{"formula": "Tl6TeI2Cl2", "sg": "C2/m, #12", "xc": "r²SCAN+rVV10", "volume [Å3/atom]": 35.7}
{"formula": "TlBi(CO3)2", "sg": "C2/c, #15", "xc": "r2SCAN", "volume [Å3/atom]": 14.6}
{"formula": "Ag2ZnPdF6", "sg": "P21/c", "xc": "r2SCAN", "volume [Å3/atom]": 13.4}
{"formula": "Y6Rh2Ge", "sg": "Immm", "xc": "r2SCAN", "volume [Å3/atom]": 25.4}